Calculated properties

Ca-substituted polar orthorhombic ZrO2 with Ca on 3.12% of cation sites and 1.56% of the O sites vacant to compensate it ((111) film, +2% biaxial strain, Zr31CaO63 SQS cell, homogeneous polarization switching with polar and spacer layers interchanged) was studied in LDA (remark: not checked against measurements), where its energy barrier for polarization reversal equals 26.9 meV per formula unit, its energy of the polarization-reversed state with respect to the starting state, for a fixed dopant arrangement equals 13.2 meV per formula unit and its ½ΔP on switching, c-axis component equals 46.7 μC/cm².
Within B2GP-PLYP-D3(BJ)//ωB97X-D3(BJ), the gas-phase dissociation InMe2(StBu) → InMe2 + StBu (remark: not checked against measurements) is found to have a ΔE_diss(0 K) of 3.23 eV.